Calculated properties

| crystal | symmetry | system | theory | remark | result | measured |
|---|---|---|---|---|---|---|
| CuGe4Ir3Sr2 | C222, no. 21 | Si_Ge (site 1 of 3), 1 in 12 | AM05 | doubtful: it includes the strain energy of another functional's geometry | substitution energy -0.5 eV | - |
| FeNbO6Sr2 | P21/c, no. 14 | (0 1 0) surface, 5.6 Å film | DFT-HSE06 | not the ground state | ionization energy 4.9 eV | - |
| Cd2MgSe4Zn | P3m1, no. 156 | (11-20) surface, 10.5 Å film | DFT-HSE06 | - | surface energy 0.3 J/m² | - |
| COTi2 | P4/mmm, no. 123 | - | DFT-r2SCAN | - | volume 10 Å³ per atom | - |
| O4TiV | I41md, no. 109 | - | PET-OMat-S (machine-learned potential) | - | volume 11 Å³ per atom | - |
| Hf3ScTe8 | C2/m, no. 12 | two-dimensional (2D) nanosheet, 2 layers | HISS | doubtful | work function 5.9 eV | - |
| S3Sc2Zr | P63/mmc, no. 194 | - | optPBE-vdW | - | density of states within about 0.4 eV of the Fermi level 0.483 states/eV per atom | - |
| B2 ScZn | Pm-3m, no. 221 | (1 1 0) surface, 7.0 Å film | DFT-r2SCAN | - | calculated band gap 0.0 eV | - |
| AlNZr3 | Cmcm, no. 63 | (1 1 0) surface, 9.6 Å film | r2SCAN+SOC | doubtful: it includes the strain energy of another functional's geometry | surface energy 2.2 J/m² | - |
| Al7GeTi4 | C2, no. 5 | far pair | DFT-r2SCAN | - | lattice constant a 5.566 Å; lattice constant b 24.23 Å; lattice constant c 5.568 Å; shortest distance between the two Ge atoms 4.806 Å | - |
| Al2IrMg4Pt | P-6m2, no. 187 | - | PET-OMat-S (machine-learned potential) | - | lowest optical phonon at the zone centre (negative if imaginary) 72.81 cm⁻¹ | - |
| Bi2CsPtRb | Cmcm, no. 63 | - | DFT-r2SCAN | - | formation energy -0.5 eV per atom | - |
| Co2HfSi2 | I4/mmm, no. 139 | - | OFR2 | - | density of states within about 0.4 eV of the Fermi level 0.527 states/eV per atom | - |
| TeZn | P6422, no. 181 | (11-20) surface, 7.1 Å film | HISS | - | calculated smallest direct gap 1.550 eV | bulk TeZn (cubic, F-43m): band gap = 2.26 eV (300 K) |
| HfZr2Se2Te4 | P1 | As substituting for Te (site 1 of 4), 1 in 16 | DFT-r2SCAN | doubtful: it includes the strain energy of another functional's geometry | substitution energy 0.8 eV | - |
| HfPd2Au6 | C2/m | - | TM | - | calculated band gap 0.0 eV | - |